compound & space group & theory & result & experimental value \\
\hline
chromium monoboride & Cmcm, orthorhombic & DFT-r2SCAN & density 6.30 g/cc; E$_{coh}$ per atom 5.24 eV atom⁻¹; density of states at the Fermi energy 0.528 per eV per atom & density = 6.1 g/cm³ (δ, orthorhombic) \\
ordered In$_{0.5}$Al$_{0.5}$As & Pna2$_{1}$, orthorhombic & DFT-HSE06 & computed E$_{g}$ (direct) 1.60 eV; computed band gap including spin-orbit coupling 1.49 eV; density 4.75 g/cc; E$_{compound}$ − E$_{competing}$ phases 7 meV/atom & - \\
ScVO3 & Pnma & DFT-r2SCAN & cell volume per atom 10.2 Å³ per atom & - \\
cesium gadolinium oxide CsGdO$_{2}$ & P6$_{3}$/mmc, hexagonal & r2SCANh & computed band gap 4.04 eV & - \\